Relaxed structures from a DFT study of the reaction O-Ni(iPr-amd)* + H2 → O-NiH* + HiPr-amd (co-reactant's ligand exchange; following O-H* + Ni(iPr-amd)2 → O-Ni(iPr-amd)* + HiPr-amd; the grafted Ni is bonded to one O and one OH of the surface; iPr-amd = N,N'-diisopropylacetamidinato) on α-cristobalite SiO2(101) with 4.9 single silanols per nm²

They can include metastable forms and reference structures, such as a clean host or a free molecule. Learned potentials proposed many of the starting structures, and made any amorphous part.

A slab (C8H34N2NiO64Si32), relaxed in r2SCAN+rVV10 with the first 40 atoms held:
141
Lattice="12.8567 0 0 -2.0524 12.6918 0 0 0 25" pbc="T T F"
H 7.08 2.814 6
H 3.353 5.987 6
H -0.375 9.16 6
H 8.755 12.333 6
H 1.73 0.184 6.474
H 10.859 3.357 6.474
H 7.132 6.53 6.474
H 3.405 9.703 6.474
O 5.86 1.102 7.332
O 2.133 4.275 7.332
O 11.262 7.448 7.332
O 7.535 10.621 7.332
Si 6.589 2.542 7.355
Si 2.862 5.715 7.355
Si -0.866 8.888 7.355
Si 8.264 12.061 7.355
Si 2.254 0.294 7.843
O 9.266 0.518 7.774
Si 11.383 3.467 7.843
O 5.539 3.691 7.774
Si 7.656 6.64 7.843
O 1.812 6.864 7.774
Si 3.929 9.813 7.843
O 10.942 10.037 7.774
O 0 2.816 7.898
O 9.129 5.989 7.898
O 5.402 9.162 7.898
O 1.675 12.335 7.898
Si 5.232 0.017 8.345
O 2.383 1.84 8.29
Si 1.505 3.19 8.345
O 11.512 5.013 8.29
Si 10.634 6.363 8.345
O 7.785 8.186 8.29
Si 6.907 9.536 8.345
O 4.058 11.358 8.29
O 7.806 2.577 8.414
O 4.078 5.75 8.414
O 0.351 8.923 8.414
O 9.48 12.096 8.414
Si 9.109 1.721 8.849
Si 10.77 11.237 8.846
O 10.408 2.68 8.861
Si 5.377 4.887 8.85
O 6.677 5.847 8.865
Si 1.653 8.069 8.859
O 2.956 9.02 8.864
O -0.774 12.182 8.868
O 5.285 0.638 9.832
O 1.538 3.832 9.824
O 10.683 7.009 9.821
O 6.89 10.164 9.834
O 8.95 1.152 10.347
O 5.184 4.261 10.328
O 10.469 10.665 10.325
O 1.492 7.537 10.384
O 0.127 2.126 11.23
O 9.182 5.354 11.193
Si 9.995 6.752 11.249
O 1.78 11.651 11.214
Si 4.635 0.371 11.282
Si 0.889 3.553 11.268
O 5.476 8.552 11.348
Si 6.269 9.972 11.313
O 3.592 1.573 11.591
O -0.141 4.748 11.62
O 8.985 7.96 11.586
O 5.289 11.186 11.694
Si 11.031 10.829 11.829
Si 9.428 1.393 11.876
Si 5.667 4.478 11.857
Si 1.924 7.727 11.935
O -0.355 10.173 11.867
O 10.892 0.764 12.141
O 7.151 3.896 12.109
O 9.577 2.969 12.22
O 5.757 6.055 12.17
O 3.401 7.154 12.237
O -1.666 12.381 12.244
Si 8.69 4.308 12.335
Si 1.117 10.663 12.31
O 5.754 0.391 12.439
Si 12.449 1.09 12.367
O 2.054 3.573 12.39
O 11.143 6.73 12.392
Si 4.98 7.442 12.417
O 1.97 9.281 12.404
O 7.478 9.967 12.389
Si 3.368 2.69 12.738
Si 8.763 9.068 12.746
O 8.354 0.69 12.829
O 4.637 3.694 12.83
Si -0.386 5.879 12.751
O 0.872 6.892 12.846
O 10.059 10.034 12.852
Si 5.081 12.309 12.875
O 1.075 11.497 13.699
O -0.145 1.768 13.83
O 8.898 5.015 13.797
O 5.274 7.942 13.938
H 3.459 9.837 14.004
H 0.777 1.742 14.128
H 9.799 4.963 14.144
O 8.411 8.308 14.148
H 3.347 1.046 14.244
O 3.024 1.954 14.154
O -0.713 5.163 14.18
H 8.697 7.389 14.221
H 6.199 8.119 14.165
H -0.394 4.259 14.29
O 5.024 11.723 14.344
H 4.063 9.574 14.5
H 1.276 11.057 14.56
H 0.167 8.87 14.811
H 6.755 1.486 15.114
H 2.476 7.889 15.146
Ni 3.561 10.955 15.098
H 5.197 2.235 15.506
C 6.123 1.844 15.927
C 0.069 8.959 15.896
H -0.613 9.784 16.111
N 2.003 10.454 16.072
C 2.378 8.026 16.224
H -0.378 8.033 16.262
N 3.044 12.342 16.263
H 6.644 2.661 16.43
C 1.436 9.182 16.538
H 1.98 7.099 16.639
H 3.374 8.196 16.638
H 5.703 12.435 16.701
C 5.849 0.718 16.912
C 2.241 11.498 16.89
C 7.144 0.162 17.502
H 1.313 9.232 17.626
H 5.228 1.113 17.727
H 7.707 0.956 17.996
H 4.888 12.069 18.235
H 0.682 11.247 18.325
C 1.695 11.645 18.271
H 1.68 12.69 18.571
H 2.31 11.096 18.987

A slab (C8H34N2NiO64Si32), relaxed in r2SCAN+rVV10 with the first 40 atoms held:
141
Lattice="12.8567 0 0 -2.0524 12.6918 0 0 0 25" pbc="T T F"
H 7.08 2.814 6
H 3.353 5.987 6
H -0.375 9.16 6
H 8.755 12.333 6
H 1.73 0.184 6.474
H 10.859 3.357 6.474
H 7.132 6.53 6.474
H 3.405 9.703 6.474
O 5.86 1.102 7.332
O 2.133 4.275 7.332
O 11.262 7.448 7.332
O 7.535 10.621 7.332
Si 6.589 2.542 7.355
Si 2.862 5.715 7.355
Si -0.866 8.888 7.355
Si 8.264 12.061 7.355
Si 2.254 0.294 7.843
O 9.266 0.518 7.774
Si 11.383 3.467 7.843
O 5.539 3.691 7.774
Si 7.656 6.64 7.843
O 1.812 6.864 7.774
Si 3.929 9.813 7.843
O 10.942 10.037 7.774
O 0 2.816 7.898
O 9.129 5.989 7.898
O 5.402 9.162 7.898
O 1.675 12.335 7.898
Si 5.232 0.017 8.345
O 2.383 1.84 8.29
Si 1.505 3.19 8.345
O 11.512 5.013 8.29
Si 10.634 6.363 8.345
O 7.785 8.186 8.29
Si 6.907 9.536 8.345
O 4.058 11.358 8.29
O 7.806 2.577 8.414
O 4.078 5.75 8.414
O 0.351 8.923 8.414
O 9.48 12.096 8.414
Si 9.105 1.72 8.852
O 10.408 2.675 8.863
Si 5.377 4.89 8.854
O 6.678 5.848 8.864
Si 1.648 8.065 8.853
O 2.954 9.016 8.865
Si 10.783 11.24 8.855
O -0.775 12.197 8.863
O 5.261 0.686 9.801
O 1.533 3.824 9.828
O 10.672 7.013 9.817
O 6.875 10.153 9.845
O 1.424 7.495 10.349
O 8.92 1.155 10.352
O 5.194 4.3 10.35
O 10.616 10.683 10.364
Si 4.598 0.414 11.236
O 0.057 2.171 11.242
O 9.167 5.365 11.194
Si 9.976 6.77 11.243
O 1.798 11.666 11.206
Si 0.858 3.579 11.266
Si 6.249 9.948 11.324
O 5.467 8.527 11.359
O 3.526 1.589 11.549
O -0.153 4.791 11.597
O 8.977 7.991 11.567
O 5.253 11.158 11.707
Si 9.377 1.387 11.888
Si 5.651 4.507 11.891
Si 1.913 7.686 11.882
Si 11.087 10.895 11.902
O 3.371 7.035 12.081
O 10.844 0.763 12.154
O 9.526 2.961 12.24
O 7.133 3.923 12.163
O -0.286 10.322 12.167
O 5.757 0.498 12.343
Si 8.679 4.33 12.349
O 5.745 6.069 12.268
O 2.054 9.246 12.269
O -1.683 12.461 12.297
Si 12.387 1.143 12.385
O 2.012 3.573 12.405
O 11.124 6.761 12.383
Si 4.897 7.438 12.419
O 7.454 9.958 12.409
Si 1.277 10.655 12.369
Si 3.334 2.691 12.718
Si -0.406 5.91 12.74
Si 8.775 9.09 12.744
O 8.318 0.649 12.847
O 4.609 3.682 12.827
O 0.854 6.916 12.839
O 10.043 10.092 12.838
Si 4.997 12.311 12.834
O -0.253 1.848 13.848
O 8.934 5.051 13.795
O 1.565 11.377 13.808
O 4.969 7.996 13.935
H 3.19 0.95 14.104
O 3.048 1.908 14.126
H 9.855 5.04 14.098
H 2.489 11.318 14.113
H 0.653 1.813 14.183
O -0.765 5.169 14.15
H 8.695 7.377 14.175
O 8.526 8.327 14.159
H -0.438 4.268 14.261
H 5.809 8.326 14.27
O 4.666 11.716 14.273
H 7.452 11.699 14.53
H 5.839 1.265 14.757
H 5.28 0.885 15.237
H 7.079 3.256 15.183
H 8.841 11.08 15.433
C 7.981 11.752 15.48
H 10.403 0.081 15.604
H 5.835 9.961 15.553
Ni 6.667 0.267 15.658
H 8.543 3.309 16.166
C 7.476 3.543 16.16
H 7.305 9.225 16.245
H 4.787 2.924 16.324
H 7.362 4.624 16.254
C 6.499 9.939 16.418
C 7.054 11.341 16.622
N 5.936 12.256 16.782
N 6.884 1.364 17.167
C 6.733 2.81 17.273
C 5.254 3.167 17.282
H 5.913 9.623 17.282
C 8.027 0.718 17.429
H 5.124 4.237 17.447
H 7.626 11.367 17.561
H 10.014 1.456 17.658
H 4.728 2.623 18.067
H 7.16 3.109 18.24
C 9.154 1.201 18.281
H 8.872 2.076 18.86
H 9.47 0.411 18.963

A slab (C8H34N2NiO64Si32), relaxed in r2SCAN+rVV10 with the first 40 atoms held:
141
Lattice="12.8567 0 0 -2.0524 12.6918 0 0 0 25" pbc="T T F"
H 7.08 2.814 6
H 3.353 5.987 6
H -0.375 9.16 6
H 8.755 12.333 6
H 1.73 0.184 6.474
H 10.859 3.357 6.474
H 7.132 6.53 6.474
H 3.405 9.703 6.474
O 5.86 1.102 7.332
O 2.133 4.275 7.332
O 11.262 7.448 7.332
O 7.535 10.621 7.332
Si 6.589 2.542 7.355
Si 2.862 5.715 7.355
Si -0.866 8.888 7.355
Si 8.264 12.061 7.355
Si 2.254 0.294 7.843
O 9.266 0.518 7.774
Si 11.383 3.467 7.843
O 5.539 3.691 7.774
Si 7.656 6.64 7.843
O 1.812 6.864 7.774
Si 3.929 9.813 7.843
O 10.942 10.037 7.774
O 0 2.816 7.898
O 9.129 5.989 7.898
O 5.402 9.162 7.898
O 1.675 12.335 7.898
Si 5.232 0.017 8.345
O 2.383 1.84 8.29
Si 1.505 3.19 8.345
O 11.512 5.013 8.29
Si 10.634 6.363 8.345
O 7.785 8.186 8.29
Si 6.907 9.536 8.345
O 4.058 11.358 8.29
O 7.806 2.577 8.414
O 4.078 5.75 8.414
O 0.351 8.923 8.414
O 9.48 12.096 8.414
Si 9.109 1.722 8.848
Si 10.769 11.237 8.847
O 10.408 2.681 8.86
Si 5.376 4.887 8.85
O 6.676 5.847 8.865
Si 1.653 8.068 8.859
O 2.955 9.02 8.864
O -0.774 12.182 8.868
O 5.289 0.633 9.834
O 1.542 3.836 9.822
O 10.686 7.011 9.819
O 6.884 10.164 9.836
O 8.955 1.153 10.345
O 5.183 4.259 10.327
O 10.465 10.671 10.327
O 1.492 7.528 10.382
O 0.135 2.129 11.227
O 9.17 5.37 11.187
Si 9.995 6.76 11.247
O 1.782 11.66 11.237
Si 4.642 0.376 11.287
Si 0.895 3.558 11.266
Si 6.269 9.983 11.319
O 5.469 8.567 11.366
O 3.599 1.582 11.584
O -0.138 4.75 11.617
O 8.993 7.975 11.582
O 5.299 11.203 11.708
Si 11.031 10.836 11.83
Si 9.436 1.409 11.87
Si 5.669 4.478 11.856
Si 1.922 7.723 11.933
O -0.356 10.18 11.859
O 10.897 0.775 12.139
O 7.153 3.897 12.106
O 9.59 2.987 12.2
O 5.76 6.058 12.159
O 3.4 7.152 12.239
O -1.663 12.388 12.248
Si 8.69 4.317 12.327
Si 1.113 10.661 12.32
O 5.761 0.405 12.444
Si 12.454 1.098 12.366
O 2.06 3.58 12.389
O 11.141 6.728 12.392
Si 4.978 7.439 12.419
O 1.967 9.279 12.389
O 7.482 9.976 12.39
Si 3.372 2.692 12.736
Si -0.386 5.878 12.749
Si 8.766 9.077 12.746
O 8.359 0.723 12.829
O 4.639 3.699 12.834
O 0.87 6.894 12.848
O 10.061 10.043 12.857
Si 5.095 12.335 12.885
O 1.063 11.458 13.729
O -0.141 1.782 13.827
O 8.899 5.019 13.791
H 3.513 9.896 13.846
O 5.274 7.921 13.948
H 0.779 1.756 14.128
O 3.025 1.94 14.143
H 9.798 4.962 14.142
O 8.41 8.31 14.143
H 3.301 1.013 14.198
O -0.71 5.158 14.178
H 8.705 7.394 14.219
H 6.2 8.098 14.173
H -0.404 4.249 14.278
H 4.105 9.575 14.329
O 5.05 11.765 14.36
H 1.309 10.988 14.572
Ni 3.612 10.892 15.049
H 1.651 8.452 15.098
H 6.585 1.407 15.337
H 4.999 2.017 15.839
N 2.076 10.249 15.937
C 1.69 8.845 16.119
C 5.969 1.672 16.197
H -0.422 9.34 16.19
H 3.717 8.135 16.402
N 3.096 12.081 16.408
H -0.043 7.655 16.557
H 6.453 2.492 16.73
C 0.287 8.686 16.7
H 5.733 12.353 16.781
H 2.469 6.976 16.866
C 2.738 8.034 16.874
C 2.302 11.165 16.916
C 5.821 0.468 17.116
C 5.123 12.673 17.627
H 0.255 8.899 17.769
H 2.821 8.351 17.916
H 5.194 0.754 17.97
H 7.694 0.785 18.151
H 0.642 11.204 18.24
C 1.73 11.141 18.293
H 5.005 11.83 18.313
H 1.978 10.206 18.794
H 2.103 11.968 18.891

A slab (C8H34N2NiO64Si32), relaxed in r2SCAN+rVV10 with the first 40 atoms held:
141
Lattice="12.8567 0 0 -2.0524 12.6918 0 0 0 25" pbc="T T F"
H 7.08 2.814 6
H 3.353 5.987 6
H -0.375 9.16 6
H 8.755 12.333 6
H 1.73 0.184 6.474
H 10.859 3.357 6.474
H 7.132 6.53 6.474
H 3.405 9.703 6.474
O 5.86 1.102 7.332
O 2.133 4.275 7.332
O 11.262 7.448 7.332
O 7.535 10.621 7.332
Si 6.589 2.542 7.355
Si 2.862 5.715 7.355
Si -0.866 8.888 7.355
Si 8.264 12.061 7.355
Si 2.254 0.294 7.843
O 9.266 0.518 7.774
Si 11.383 3.467 7.843
O 5.539 3.691 7.774
Si 7.656 6.64 7.843
O 1.812 6.864 7.774
Si 3.929 9.813 7.843
O 10.942 10.037 7.774
O 0 2.816 7.898
O 9.129 5.989 7.898
O 5.402 9.162 7.898
O 1.675 12.335 7.898
Si 5.232 0.017 8.345
O 2.383 1.84 8.29
Si 1.505 3.19 8.345
O 11.512 5.013 8.29
Si 10.634 6.363 8.345
O 7.785 8.186 8.29
Si 6.907 9.536 8.345
O 4.058 11.358 8.29
O 7.806 2.577 8.414
O 4.078 5.75 8.414
O 0.351 8.923 8.414
O 9.48 12.096 8.414
Si 1.647 8.063 8.844
Si 10.784 11.242 8.849
Si 9.105 1.715 8.863
O 10.407 2.673 8.864
Si 5.376 4.892 8.862
O 6.682 5.844 8.864
O 2.95 9.019 8.868
O -0.772 12.197 8.865
O 5.203 0.703 9.801
O 1.54 3.858 9.806
O 10.635 6.992 9.833
O 6.956 10.161 9.826
O 1.409 7.468 10.326
O 8.93 1.136 10.364
O 5.176 4.353 10.376
O 10.642 10.675 10.357
O 0.124 2.154 11.201
Si 0.877 3.589 11.242
Si 4.65 0.457 11.289
O 9.253 5.318 11.311
Si 10.009 6.753 11.301
O 5.517 8.499 11.265
Si 6.301 9.922 11.278
O 1.893 11.679 11.313
O -0.167 4.768 11.59
O 5.275 11.124 11.578
O 3.569 1.578 11.715
O 9.002 7.959 11.669
Si 1.961 7.622 11.835
Si 9.403 1.307 11.91
Si 5.663 4.532 11.916
Si -1.728 10.894 11.884
O 3.433 6.998 11.972
O 10.909 0.753 12.129
O 7.134 3.907 12.113
O -0.238 10.302 12.148
O 2.119 9.191 12.218
O 5.889 0.544 12.301
O 9.479 2.871 12.311
Si 1.335 10.578 12.338
O -1.614 12.456 12.282
Si 12.45 1.144 12.356
O 2.043 3.632 12.354
Si 8.675 4.269 12.412
O 5.783 6.084 12.358
O 11.205 6.785 12.393
Si 4.937 7.459 12.368
O 7.473 9.939 12.393
Si -0.357 5.888 12.747
Si 3.331 2.76 12.805
O 0.935 6.863 12.828
Si 8.811 9.118 12.795
O 10.095 10.107 12.835
Si 5.021 12.208 12.771
O 8.417 0.45 12.865
O 4.629 3.722 12.87
O -0.166 1.868 13.804
O 5.062 8.112 13.848
O 8.811 4.915 13.895
O 1.628 11.143 13.884
H 4.84 9.046 13.975
H 0.768 1.974 14.054
O 4.535 11.446 14.081
O 2.847 2.174 14.236
H -0.46 4.22 14.228
O -0.669 5.16 14.169
H 9.694 5.172 14.185
O 8.688 8.514 14.29
H 0.821 11.413 14.344
H 7.414 2.056 14.487
H 7.897 8.001 14.483
H 3.277 1.475 14.788
Ni 3.034 12.098 14.972
H 1.231 0.014 15.137
H -0.459 10.98 15.448
C 7.391 2.418 15.515
H 6.307 12.496 15.472
H 6.617 3.185 15.586
H 8.354 2.883 15.731
C -0.618 11.962 15.909
N 3.718 0.234 16.036
N 5.839 0.652 16.15
H 4.278 10.043 16.337
C 8.23 0.226 16.467
C 7.12 1.267 16.475
H -1.532 11.845 16.494
C 4.698 0.895 16.726
H 4.195 9.422 16.741
H 9.167 0.694 16.774
C 0.546 12.367 16.81
H 1.381 10.388 17.025
H 5.953 12.102 17.156
H 2.235 0.473 17.472
H 7.044 1.665 17.495
C 0.996 11.186 17.666
H 3.506 2.315 17.762
C 4.443 1.776 17.904
H 5.243 2.5 18.035
H 0.164 10.786 18.249
H 1.794 11.471 18.355
H 4.356 1.191 18.822

A slab (C8H32N2NiO64Si32), relaxed in r2SCAN+rVV10 with the first 40 atoms held:
139
Lattice="12.8567 0 0 -2.0524 12.6918 0 0 0 25" pbc="T T F"
H 7.08 2.814 6
H 3.353 5.987 6
H -0.375 9.16 6
H 8.755 12.333 6
H 1.73 0.184 6.474
H 10.859 3.357 6.474
H 7.132 6.53 6.474
H 3.405 9.703 6.474
O 5.86 1.102 7.332
O 2.133 4.275 7.332
O 11.262 7.448 7.332
O 7.535 10.621 7.332
Si 6.589 2.542 7.355
Si 2.862 5.715 7.355
Si -0.866 8.888 7.355
Si 8.264 12.061 7.355
Si 2.254 0.294 7.843
O 9.266 0.518 7.774
Si 11.383 3.467 7.843
O 5.539 3.691 7.774
Si 7.656 6.64 7.843
O 1.812 6.864 7.774
Si 3.929 9.813 7.843
O 10.942 10.037 7.774
O 0 2.816 7.898
O 9.129 5.989 7.898
O 5.402 9.162 7.898
O 1.675 12.335 7.898
Si 5.232 0.017 8.345
O 2.383 1.84 8.29
Si 1.505 3.19 8.345
O 11.512 5.013 8.29
Si 10.634 6.363 8.345
O 7.785 8.186 8.29
Si 6.907 9.536 8.345
O 4.058 11.358 8.29
O 7.806 2.577 8.414
O 4.078 5.75 8.414
O 0.351 8.923 8.414
O 9.48 12.096 8.414
Si 1.647 8.063 8.844
Si 10.784 11.242 8.848
Si 9.104 1.715 8.863
O 10.407 2.673 8.864
Si 5.376 4.892 8.862
O 6.682 5.844 8.864
O 2.95 9.019 8.868
O -0.772 12.197 8.865
O 5.202 0.703 9.801
O 1.542 3.857 9.807
O 10.636 6.989 9.835
O 6.959 10.161 9.825
O 1.407 7.469 10.326
O 8.928 1.135 10.364
O 5.176 4.358 10.378
O 10.641 10.676 10.357
O 0.124 2.152 11.198
Si 0.878 3.587 11.241
Si 4.652 0.455 11.289
O 9.255 5.314 11.314
Si 10.011 6.748 11.303
O 5.522 8.493 11.259
Si 6.303 9.917 11.276
O 1.894 11.677 11.313
O -0.167 4.765 11.589
O 5.274 11.116 11.576
O 3.571 1.575 11.718
O 9.004 7.955 11.671
Si 1.96 7.621 11.834
Si 9.4 1.302 11.91
Si 5.661 4.535 11.919
Si -1.728 10.893 11.884
O 3.433 6.997 11.965
O 10.908 0.751 12.126
O 7.131 3.909 12.115
O -0.238 10.302 12.148
O 2.118 9.189 12.221
O 5.892 0.539 12.3
O 9.474 2.866 12.315
Si 1.335 10.576 12.339
O -1.615 12.456 12.284
Si 12.448 1.143 12.355
O 2.042 3.628 12.355
Si 8.673 4.266 12.415
O 5.78 6.085 12.369
O 11.206 6.78 12.396
Si 4.934 7.461 12.367
O 7.474 9.934 12.393
Si -0.355 5.883 12.748
Si 3.331 2.759 12.807
O 0.937 6.861 12.828
Si 8.813 9.115 12.795
O 10.095 10.106 12.835
Si 5.021 12.2 12.769
O 8.419 0.441 12.864
O 4.627 3.722 12.871
O -0.171 1.87 13.802
O 5.048 8.129 13.841
O 8.808 4.911 13.899
O 1.627 11.14 13.885
H 4.835 9.068 13.953
H 0.763 1.977 14.053
O 4.534 11.435 14.078
O 2.849 2.174 14.239
H -0.464 4.21 14.22
O -0.659 5.153 14.17
H 9.689 5.174 14.188
O 8.692 8.513 14.291
H 0.822 11.424 14.34
H 7.435 2.034 14.492
H 7.903 7.998 14.486
H 3.281 1.476 14.791
Ni 3.04 12.091 14.972
H 1.243 0.025 15.131
H -0.47 10.988 15.449
C 7.42 2.392 15.522
H 6.302 12.454 15.474
H 6.657 3.17 15.598
H 8.39 2.842 15.738
C -0.617 11.975 15.907
N 3.726 0.233 16.035
N 5.848 0.641 16.152
C 8.233 0.186 16.468
C 7.136 1.241 16.479
H -1.532 11.875 16.492
C 4.708 0.888 16.728
H 9.176 0.643 16.774
C 0.551 12.37 16.808
H 1.372 10.386 17.015
H 5.946 12.065 17.157
H 2.245 0.477 17.471
H 7.063 1.638 17.499
H 3.548 2.35 17.737
C 0.994 11.183 17.66
C 4.452 1.765 17.908
H 5.279 2.448 18.082
H 0.158 10.786 18.239
H 1.792 11.461 18.351
H 4.3 1.171 18.812

A slab (C8H32N2NiO64Si32, net moment 2 μB), relaxed in r2SCAN+rVV10 with the first 40 atoms held:
139
Lattice="12.8567 0 0 -2.0524 12.6918 0 0 0 25" pbc="T T F"
H 7.08 2.814 6
H 3.353 5.987 6
H -0.375 9.16 6
H 8.755 12.333 6
H 1.73 0.184 6.474
H 10.859 3.357 6.474
H 7.132 6.53 6.474
H 3.405 9.703 6.474
O 5.86 1.102 7.332
O 2.133 4.275 7.332
O 11.262 7.448 7.332
O 7.535 10.621 7.332
Si 6.589 2.542 7.355
Si 2.862 5.715 7.355
Si -0.866 8.888 7.355
Si 8.264 12.061 7.355
Si 2.254 0.294 7.843
O 9.266 0.518 7.774
Si 11.383 3.467 7.843
O 5.539 3.691 7.774
Si 7.656 6.64 7.843
O 1.812 6.864 7.774
Si 3.929 9.813 7.843
O 10.942 10.037 7.774
O 0 2.816 7.898
O 9.129 5.989 7.898
O 5.402 9.162 7.898
O 1.675 12.335 7.898
Si 5.232 0.017 8.345
O 2.383 1.84 8.29
Si 1.505 3.19 8.345
O 11.512 5.013 8.29
Si 10.634 6.363 8.345
O 7.785 8.186 8.29
Si 6.907 9.536 8.345
O 4.058 11.358 8.29
O 7.806 2.577 8.414
O 4.078 5.75 8.414
O 0.351 8.923 8.414
O 9.48 12.096 8.414
Si 1.649 8.065 8.849
Si 10.779 11.241 8.845
Si 9.105 1.716 8.86
O 10.407 2.674 8.863
Si 5.377 4.893 8.858
O 6.682 5.845 8.865
O 2.952 9.019 8.867
O -0.772 12.191 8.866
O 5.258 0.679 9.812
O 1.539 3.833 9.821
O 10.634 6.985 9.836
O 6.952 10.16 9.827
O 1.421 7.507 10.348
O 10.581 10.667 10.342
O 8.93 1.132 10.357
O 5.171 4.35 10.367
O 0.08 2.149 11.21
O 1.838 11.653 11.217
Si 4.638 0.412 11.27
Si 0.871 3.563 11.257
O 9.228 5.325 11.316
Si 10 6.748 11.302
O 5.505 8.493 11.26
Si 6.291 9.915 11.274
O 3.579 1.572 11.636
O -0.143 4.769 11.605
O 5.267 11.117 11.583
O 8.995 7.959 11.661
Si 9.396 1.316 11.901
Si 5.652 4.522 11.907
Si 1.94 7.667 11.871
Si 11.077 10.878 11.862
O 3.414 7.05 12.032
O 10.888 0.735 12.139
O 7.122 3.898 12.108
O -0.298 10.251 12.072
O 9.489 2.882 12.286
O 2.066 9.232 12.295
Si 1.248 10.615 12.291
O -1.631 12.436 12.258
O 5.808 0.425 12.37
Si 12.431 1.12 12.363
O 2.021 3.551 12.389
Si 8.662 4.263 12.411
O 5.756 6.073 12.356
O 11.192 6.769 12.397
Si 4.939 7.465 12.382
O 7.451 9.923 12.4
O 8.382 0.495 12.849
Si 3.343 2.701 12.781
O 4.617 3.7 12.846
Si -0.361 5.888 12.757
O 0.914 6.885 12.844
Si 8.789 9.103 12.798
O 10.061 10.105 12.841
Si 5.041 12.192 12.79
O -0.172 1.811 13.822
O 1.47 11.362 13.761
O 8.785 4.885 13.905
O 5.123 8.119 13.858
H 4.991 9.072 13.97
H 0.752 1.817 14.116
O 4.701 11.423 14.146
O 2.968 2.026 14.202
H 9.667 5.12 14.215
O -0.669 5.163 14.18
H -0.424 4.233 14.257
O 8.664 8.479 14.284
H 6.461 2.166 14.414
H 0.732 11.369 14.382
H 7.872 7.967 14.471
H 3.637 1.565 14.774
Ni 3.104 11.729 15.035
C 6.815 2.012 15.436
H 4.679 3.632 15.427
H 7.404 1.094 15.459
H -0.415 10.196 15.552
H 7.464 2.851 15.691
N 4.758 0.821 15.979
H 1.743 8.955 16.021
C 5.634 1.939 16.392
C 4.907 3.285 16.434
N 1.815 11.575 16.524
C -0.436 10.589 16.575
H -0.873 11.589 16.559
C 4.056 0.129 16.904
H 5.549 4.032 16.906
H 3.971 3.234 16.992
C 1.621 9.228 17.074
H -1.103 9.934 17.138
C 0.968 10.599 17.187
H 6.024 1.723 17.397
H 1.005 8.463 17.549
H 2.606 9.224 17.541
H 2.512 0.961 18.113
C 3.569 0.696 18.201
H 0.871 10.857 18.249
H 4.115 1.596 18.47
H 1.608 12.662 19.008

A slab (H16NiO64Si32), relaxed in r2SCAN+rVV10 with the first 40 atoms held:
113
Lattice="12.8567 0 0 -2.0524 12.6918 0 0 0 25" pbc="T T F"
H 7.08 2.814 6
H 3.353 5.987 6
H -0.375 9.16 6
H 8.755 12.333 6
H 1.73 0.184 6.474
H 10.859 3.357 6.474
H 7.132 6.53 6.474
H 3.405 9.703 6.474
O 5.86 1.102 7.332
O 2.133 4.275 7.332
O 11.262 7.448 7.332
O 7.535 10.621 7.332
Si 6.589 2.542 7.355
Si 2.862 5.715 7.355
Si -0.866 8.888 7.355
Si 8.264 12.061 7.355
Si 2.254 0.294 7.843
O 9.266 0.518 7.774
Si 11.383 3.467 7.843
O 5.539 3.691 7.774
Si 7.656 6.64 7.843
O 1.812 6.864 7.774
Si 3.929 9.813 7.843
O 10.942 10.037 7.774
O 0 2.816 7.898
O 9.129 5.989 7.898
O 5.402 9.162 7.898
O 1.675 12.335 7.898
Si 5.232 0.017 8.345
O 2.383 1.84 8.29
Si 1.505 3.19 8.345
O 11.512 5.013 8.29
Si 10.634 6.363 8.345
O 7.785 8.186 8.29
Si 6.907 9.536 8.345
O 4.058 11.358 8.29
O 7.806 2.577 8.414
O 4.078 5.75 8.414
O 0.351 8.923 8.414
O 9.48 12.096 8.414
Si 9.108 1.72 8.848
Si 10.773 11.241 8.847
O 10.409 2.676 8.861
Si 5.377 4.895 8.854
O 6.681 5.846 8.864
Si 1.648 8.063 8.854
O 2.949 9.021 8.865
O -0.771 12.185 8.865
O 1.543 3.816 9.831
O 10.645 7.008 9.824
O 6.964 10.15 9.827
O 5.287 0.601 9.86
O 8.923 1.139 10.337
O 10.512 10.702 10.345
O 5.172 4.337 10.356
O 1.433 7.494 10.351
O 0.094 2.109 11.206
O 1.692 11.649 11.22
Si 4.608 0.334 11.292
Si 0.873 3.529 11.265
O 9.198 5.372 11.268
Si 10 6.777 11.286
O 5.431 8.567 11.271
Si 6.289 9.945 11.273
O 5.351 11.224 11.546
O 3.628 1.571 11.634
O -0.148 4.721 11.624
O 9.011 7.994 11.647
Si 9.401 1.381 11.863
Si 5.679 4.556 11.882
Si 1.92 7.651 11.888
Si 11.013 10.868 11.869
O -0.386 10.186 11.996
O 10.862 0.727 12.105
O 7.139 3.911 12.082
O 3.406 7.074 12.076
O 9.551 2.95 12.199
O 5.776 6.116 12.279
O 1.983 9.22 12.312
Si 1.134 10.574 12.291
O -1.646 12.421 12.305
Si 12.403 1.104 12.36
O 2.03 3.494 12.398
Si 8.679 4.302 12.374
O 11.19 6.75 12.379
Si 4.937 7.495 12.39
O 7.425 9.915 12.414
O 5.678 0.204 12.519
O 8.317 0.675 12.82
Si 3.402 2.721 12.751
O 4.637 3.751 12.837
Si -0.38 5.855 12.762
O 0.907 6.833 12.84
Si 8.757 9.095 12.818
Si 5.132 12.215 12.817
O 10.005 10.124 12.867
O -0.272 1.834 13.81
O 1.248 11.29 13.804
O 8.793 4.902 13.869
O 5.194 8.084 13.875
H 0.757 12.11 13.961
H 4.958 9 14.085
Ni 3.12 11.422 14.142
H 0.596 1.777 14.223
O 3.152 1.964 14.183
O -0.712 5.142 14.182
H 9.66 5.146 14.213
O 4.929 11.48 14.214
H -0.524 4.2 14.258
O 8.62 8.433 14.279
H 7.767 8.052 14.512
H 3.785 2.109 14.891
H 3.07 10.408 15.132
